Computed values

A two-dimensional crystal of GeBiSbSe$_4$ (biaxial strain ε$_∥$ = +1.2%) was studied in PBEsol (remark: doubtful), where its vacuum work function equals 5.7 eV.
MoW$_2$TaSe$_8$ (Pmm2) (under biaxial strain of +1% in the (010) plane) was studied in GFN1-xTB (tight binding), where its N(E) within ~0.4 eV of E$_F$ equals 0.287 states/eV per atom, its E$_{strained}$ − E$_{unstrained}$ equals 2.148 meV/atom and its average in-plane stress (σ$_{xx}$ + σ$_{yy}$)/2 (tensile > 0) equals 1.796 GPa.